Computed values

CsMn(PO4)2 in C2/m; r2SCAN+U; minimum phosphorus–oxygen bond distance d_min 1.50 Å; minimum manganese–oxygen bond distance d_min 1.85 Å; minimum cesium–oxygen bond distance d_min 3.10 Å
calcium manganese germanide (CaMnGe3) in P63/mmc, no. 194; DFT-r2SCAN; minimum manganese–germanium bond distance d_min 2.51 Å; minimum calcium–germanium bond distance d_min 3.06 Å
half-Heusler TmAuSn; DFT-r2SCAN; minimum gold–tin bond distance d_min 2.87 Å; minimum thulium–gold bond distance d_min 2.87 Å
KB3H8 in Cmcm, no. 63; DFT-r2SCAN; minimum boron–hydrogen bond distance d_min 1.20 Å; minimum potassium–hydrogen bond distance d_min 2.89 Å
intermetallic Ir4ZnAl3 in R-3m, no. 166; DFT-r2SCAN; minimum iridium–aluminum bond distance d_min 2.56 Å; minimum iridium–zinc bond distance d_min 2.60 Å
La6AsO12 in R-3, no. 148; DFT-r2SCAN; minimum arsenic–oxygen bond distance d_min 1.88 Å; minimum lanthanum–oxygen bond distance d_min 2.32 Å
titanium copper hydride (Ti2CuH2) in I4/mmm, no. 139; DFT-r2SCAN; minimum titanium–hydrogen bond distance d_min 1.90 Å; minimum titanium–copper bond distance d_min 2.66 Å
intermetallic Sr2CuAuAl4 in Amm2, no. 38; DFT-r2SCAN; minimum copper–aluminum bond distance d_min 2.49 Å; minimum gold–aluminum bond distance d_min 2.61 Å; minimum strontium–copper bond distance d_min 3.19 Å; minimum strontium–gold bond distance d_min 3.20 Å
silver niobium vanadium sulfide (AgNb3VS8) in R3m, no. 160; r2SCAN+rVV10; minimum silver–sulfur bond distance d_min 2.40 Å; minimum vanadium–sulfur bond distance d_min 2.40 Å; minimum niobium–sulfur bond distance d_min 2.45 Å
rubidium yttrium neptunium oxide (Rb2YNpO6) in Fm-3m, no. 225; DFT-r2SCAN; minimum neptunium–oxygen bond distance d_min 2.02 Å; minimum yttrium–oxygen bond distance d_min 2.28 Å; minimum rubidium–oxygen bond distance d_min 3.04 Å
In2CrZr2S6 in C2/m; DFT-r2SCAN; minimum chromium–sulfur bond distance d_min 2.45 Å; minimum zirconium–sulfur bond distance d_min 2.56 Å; minimum indium–sulfur bond distance d_min 3.09 Å
CuAu6Zn2 in C2/m; DFT-r2SCAN; minimum copper–gold bond distance d_min 2.65 Å; minimum gold–zinc bond distance d_min 2.67 Å
mercury gold iodide (HgAuI3) in P-1, no. 2; r2SCAN+rVV10; minimum gold–iodine bond distance d_min 2.57 Å; minimum mercury–iodine bond distance d_min 2.76 Å
intermetallic Sc2Hf2Ir3 in R-3m, no. 166; DFT-r2SCAN; minimum hafnium–iridium bond distance d_min 2.72 Å; minimum scandium–iridium bond distance d_min 2.80 Å
sodium strontium iodide (NaSrI3) in P-6, no. 174; r2SCAN+rVV10; minimum sodium–iodine bond distance d_min 3.27 Å; minimum strontium–iodine bond distance d_min 3.29 Å
rubidium sodium calcium bromide (RbNa3Ca4Br12) in Im-3, no. 204; r2SCAN+rVV10; minimum calcium–bromine bond distance d_min 2.86 Å; minimum sodium–bromine bond distance d_min 2.89 Å; minimum rubidium–bromine bond distance d_min 3.83 Å
Sr2CuO2Se in P4/mmm, no. 123; DFT-r2SCAN; minimum copper–oxygen bond distance d_min 1.96 Å; minimum strontium–oxygen bond distance d_min 2.58 Å; minimum strontium–selenium bond distance d_min 3.30 Å
intermetallic Ti8NbBi2 in C2/m, no. 12; DFT-r2SCAN; minimum Ti–Ti interatomic distance 2.71 Å; minimum titanium–niobium bond distance d_min 2.82 Å; minimum titanium–bismuth bond distance d_min 2.89 Å
cadmium zirconium fluoride (Cd2ZrF8) in I-42m, no. 121; DFT-r2SCAN; minimum zirconium–fluorine bond distance d_min 2.02 Å; minimum cadmium–fluorine bond distance d_min 2.17 Å
NbFePd14 in P4/mmm; DFT-r2SCAN; minimum iron–palladium bond distance d_min 2.71 Å; minimum Pd–Pd interatomic distance 2.71 Å; minimum niobium–palladium bond distance d_min 2.72 Å
intermetallic La6MgCu2 in Immm, no. 71; DFT-r2SCAN; minimum Cu–Cu interatomic distance 2.59 Å; minimum lanthanum–copper bond distance d_min 2.90 Å; minimum lanthanum–magnesium bond distance d_min 3.28 Å
lindgrenite (Cu3Mo2O8(OH)2); DFT-r2SCAN; minimum oxygen–hydrogen bond distance d_min 0.98 Å; minimum molybdenum–oxygen bond distance d_min 1.75 Å; minimum copper–oxygen bond distance d_min 1.91 Å
intermetallic Ta6VPd in I4/mmm, no. 139; DFT-r2SCAN; minimum tantalum–palladium bond distance d_min 2.79 Å; minimum Ta–Ta interatomic distance 2.79 Å; minimum tantalum–vanadium bond distance d_min 2.79 Å
Na2CePuBr8 in P2/m; r2SCAN+U; minimum plutonium–bromine bond distance d_min 2.83 Å; minimum cerium–bromine bond distance d_min 2.87 Å; minimum sodium–bromine bond distance d_min 2.94 Å